DFT results

Al$_{4}$Fe$_{16}$Ge$_{3}$O$_{32}$ (P1, #1) by DFT (r2SCAN) → volume per atom 10.4 Å3/atom
InLiMn$_{2}$ (Fm$\bar{3}$m, #225) by DFT (r2SCAN) → net magnetic moment μ 0.00 Bohr magnetons per atom
Ca$_{3}$CoO$_{4}$ (Pmmm, #47) by hybrid DFT (HSE06) → calculated band gap 2.87 eV
As$_{4}$Ni$_{3}$Ti$_{2}$ (P3m1, #156) by r2SCAN+rVV10 → net magnetic moment μ 0.00 Bohr magnetons per atom
SSb$_{2}$Se$_{3}$Sn (Pnma, #62) by r2SCAN+rVV10 → calculated E$_{g}$ (direct) 0.98 eV
Al$_{4}$Fe$_{3}$Ru (I4/mmm, #139) by DFT (r2SCAN) → volume per atom 12.8 Å3/atom
CuH$_{6}$RaRh (P2$_{1}$2$_{1}$2$_{1}$, #19) by DFT (r2SCAN) → volume per atom 11.2 Å3/atom
CaNi$_{3}$Se$_{4}$ (Cmcm, #63) by DFT (r2SCAN) → volume per atom 18.5 Å3/atom
S$_{3}$Sc$_{2}$(100) slab (Fddd, #70) by DFT (r2SCAN) → surface formation energy 0.55 J m⁻²
O$_{2}$Pb$_{3}$ (Pmmn, #59) by r2SCAN+rVV10 → net magnetic moment μ 0.00 Bohr magnetons per atom
H$_{2}$O$_{2}$Sr (Aea2, #41) by DFT (r2SCAN) → net magnetic moment μ 0.00 Bohr magnetons per atom
SrPtTe3 (Pnma) by the learned potential PET-MAD, at its own relaxed structure and not DFT's → mean atomic volume of the MLFF-optimized structure 29.26 Å3/atom, MLIP formation energy (MLIP-relaxed structures) -1.002 eV/atom, MLIP energy above competing phases (MLIP-relaxed structures) 102 meV atom⁻¹